Calculated properties

Compound, Space group, System, Functional, Result
rhombohedral ScTi15Ni8, "R-3m, no. 166", -, DFT (r2SCAN), N(E) within ~0.4 eV of E_F 1.143 states/eV per atom
La3YAg4O4, I4mm, -, SevenNet-l3i5 (machine-learned potential), ω_max(Γ) of the simulation cell 533.5 1/cm; formation energy referenced to the P4/nmm phases of LaAgO and YAgO 6.3 meV atom⁻¹
Sc3Ru2Ir, P4/mmm, -, DFT (r2SCAN), mean atomic volume 16.4 Å^3/atom
Ir3Co, -, "(100) film, about 8 Å thick, with Rh for the outermost Co", DFT (PBEsol), N(E) within ~0.2 eV of E_F 1.518 states/eV per atom; spin polarization near the Fermi level -8.98 %; maximum local spin moment 1.215 Bohr magnetons
monoclinic BeP2 (beryllium diphosphide), "C2/c, no. 15", "Mg-for-P substitution (MgP) (site 2 of 5), 1 in 32", r2SCAN+rVV10, computed energy of the lowest unoccupied state relative to the highest occupied state 0.000 eV
KICl2, C2/c, "(001) surface, 17.3 Å film", sX-LDA, computed minimum direct energy gap 3.105 eV
tetragonal NaPrO2, "I4_1/amd, no. 141", -, r2SCAN+SOC, magnetic moment 0.50 μB/atom
tetragonal LaCrCl5F, "I4mm, no. 107", -, RS-DDH, magnetic moment 0.38 μB/atom